LAK on r2SCAN geometries run on amorphous Ga-Zn-O with Ga:Zn = 2:1, O atom (bonded to 3 Ga; 2.37 Å from the defect) at an O vacancy with one H 2.3 Å away (charge -1; as H on metal; the missing O was bonded to 2 Ga and 1 Zn; the metals nearest to the vacant site are Zn at 1.2 Å, Ga at 1.7 Å, Ga at 2.5 Å, Ga at 3.0 Å and Ga at 3.1 Å) (remark: such values missed their lab check; a learned potential made the glass; metals trap two of the electrons) finished: quadrupole coupling C_Q of ¹⁷O = 5.72 MHz
HSE06 on r2SCAN geometries run on amorphous Ga-Zn-O with Ga:Zn = 1:2, O atom (bonded to 2 Ga and 1 Zn; 2.59 Å from the defect) at interstitial H (charge -1; as H on metal; nearest metals Zn at 1.6 Å, Zn at 1.7 Å, Zn at 2.9 Å, Zn at 3.1 Å and Ga at 3.2 Å) (remark: such values missed their lab check; a learned potential made the glass; usually not the lowest form at this charge) finished: quadrupole coupling C_Q of ¹⁷O = 6.12 MHz